| Compound | Space group | Case | Functional | Remark | Result |
|---|---|---|---|---|---|
| TiZrHfTe$_{6}$ | No. 156 | - | SOGGA11 | - | N(E) within ~0.4 eV of E$_{F}$ 0.383 states/eV per atom |
| In$_{2}$PdPt$_{2}$Zr$_{3}$Mg | No. 8 | neutral Zr-site vacancy ($\mathrm{V_{Zr}}$) (13-fold site), 27-atom cell | EV93 | - | N(E) within ~0.4 eV of E$_{F}$ 0.615 states/eV per atom |
| GaCoRhNb | No. 216 | Sn at the Ga position ($\mathrm{Sn_{Ga}}$), 1 in 8 | r2SCAN | - | N(E) within ~0.4 eV of E$_{F}$ 0.240 states/eV per atom; spin polarisation near the Fermi level 31.60 %; total magnetic moment per cell 16.98 Bohr magnetons; largest single-site spin moment (m$_{max}$) 1.700 Bohr magnetons |
| Hf$_{2}$MgC | No. 166 | Si at the C position ($\mathrm{Si_{C}}$), 1 in 13 | LDA | - | N(E) within ~0.4 eV of E$_{F}$ 0.491 states/eV per atom |
| Ni$_{8}$Ir | No. 139 | neutral Ir antisite on the Ni site ($\mathrm{Ir_{Ni}}$) (next to 1 Ir and 11 Ni), 27-atom cell | r2SCAN | - | N(E) within ~0.4 eV of E$_{F}$ 1.085 states/eV per atom; spin polarisation near the Fermi level -61.27 %; largest single-site spin moment (m$_{max}$) 0.909 Bohr magnetons |
| A15 SnTa$_{3}$ | - | As at the Sn position ($\mathrm{As_{Sn}}$), 1 in 8 | LDA | - | N(E) within ~0.4 eV of E$_{F}$ 0.944 states/eV per atom |
| Ir$_{7}$Y$_{4}$Ge$_{6}$ | No. 229 | Sn at the Ge position ($\mathrm{Sn_{Ge}}$), 8.33% Sn | PBEsol | - | N(E) within ~0.4 eV of E$_{F}$ 0.380 states/eV per atom |
| Zr2PdAu3 | P4mm | Li substituting for Pd, 1 in 4 | r2SCAN+rVV10 | - | N(E) within ~0.4 eV of E$_{F}$ 0.411 states/eV per atom |
| NbTiGe | No. 139 | Sn at the Nb position ($\mathrm{Sn_{Nb}}$), 1 in 10 | HSEsol | - | N(E) within ~0.4 eV of E$_{F}$ 0.406 states/eV per atom |
| PdTi$_{6}$Sb | No. 200 | Ni at the Pd position ($\mathrm{Ni_{Pd}}$), 1 in 4 | r2SCAN | - | N(E) within ~0.4 eV of E$_{F}$ 1.058 states/eV per atom |
| SnSb3 | Pmm2 | Bi substituting for Sb (next to 2 Sb and 4 Sn), 1 in 24 | HSE06 | doubtful: the cells may differ in a second way, such as a distortion that only some of them made, so their differences needn't come from the stated change | N(E) within ~0.4 eV of E$_{F}$ 0.401 states/eV per atom |
| Ga$_{2}$In$_{4}$As$_{3}$Sb$_{3}$ | No. 6 | neutral Ga antisite on the As site ($\mathrm{Ga_{As}}$) (site 2 of 3), 24-atom cell | OFR2 | - | N(E) within ~0.4 eV of E$_{F}$ 0.196 states/eV per atom |